When tantalum substituting for zinc (TaZn) in zinc oxide (ZnO) (in its lowest form at each charge) is calculated with HSE06 (remark: not checked against measurements), the relaxation volume (charge +3, Fermi level at the valence band top) is 19.3 Å³, the relaxation volume (charge +3, Fermi level at the conduction band bottom) is 27.0 Å³, the slope of the formation energy with tensile biaxial strain in the (001) plane (charge +3, Fermi level at the valence band top) is -277 meV/% and the slope of the formation energy with tensile strain under uniaxial stress along [100] (charge +3, Fermi level at the valence band top) is -78 meV/%.
We ran HSE06 on the lutetium–tantalum complex (LuHf–TaHf) in monoclinic hafnia (space group P2$_1$/c) (in its lowest form at each charge) (remark: not checked against measurements) and found that its relaxation volume (charge +1, Fermi level at the valence band top) is 1.9 Å³ and its relaxation volume (charge +1, Fermi level at the conduction band bottom) is 1.9 Å³.
When vanadium substituting for aluminum in aluminum nitride (AlN) (in its lowest form at each charge) is calculated with HSE06 (remark: not checked against measurements), the relaxation volume (charge +1, Fermi level at the valence band top) is 1.4 Å³, the relaxation volume (charge +1, Fermi level at the conduction band bottom) is 8.4 Å³, the slope of the formation energy with tensile biaxial strain in the (001) plane (charge +1, Fermi level at the valence band top) is 46 meV/% and the slope of the formation energy with tensile strain under uniaxial stress along [100] (charge +1, Fermi level at the valence band top) is 16 meV/%.
When the beryllium–calcium complex (BeGa–CaGa) in gallium nitride (GaN) (in its lowest form at each charge) is calculated with r2SCAN (remark: not checked against measurements), the relaxation volume (charge 0) is 4.1 Å³, the slope of the formation energy with tensile biaxial strain in the (001) plane (charge 0) is -81 meV/%, the slope of the formation energy with tensile strain under uniaxial stress along [100] (charge 0, minimum over orientations) is -71 meV/% and the slope of the formation energy with tensile strain under uniaxial stress along [100] (charge 0, maximum over orientations) is 46 meV/%.